monoclinic BiTeS in C2/m, monoclinic (+2% biaxial strain in the (001) plane) was studied in DFT-PBEsol, where its longest S bond length in the first coordination shell equals 3.126 Å.
AsS in C2/c (at 6 GPa) was studied in HSE06+D3, where its longest S bond length in the first coordination shell equals 2.224 Å and its volume change equals -25.22 %.
Within DFT (r2SCAN), Cu2B2S3Se in Pc (-1.5% uniaxial strain along [100]) is found to have a longest S bond length in the first coordination shell of 1.981 Å and a mean ε_trans of 0.394 %.
monoclinic Mo4SSe3Te4 in Cm, monoclinic (at 4 GPa) was studied in r2SCAN+rVV10, where its longest S bond length in the first coordination shell equals 2.420 Å and its volume change equals -7.451 %.
Within hybrid DFT (HSE06), triclinic RbKH2S2O6 in P1, triclinic (+3% uniaxial strain along [001]) is found to have a longest S bond length in the first coordination shell of 1.625 Å and a mean ε_trans of -0.663 %.
Within hybrid DFT (HSE06), monoclinic SnBi4S7 in Cm, monoclinic (-4.5% uniaxial strain along [100]) is found to have a longest S bond length in the first coordination shell of 3.239 Å and a mean ε_trans of 1.382 %.
Within hybrid DFT (HSE06), triclinic Sr10N4SeS3 in P1, triclinic (-1% biaxial strain in the (010) plane) is found to have a longest S bond length in the first coordination shell of 3.158 Å and a relative change in the (010) interplanar spacing of 0.535 %.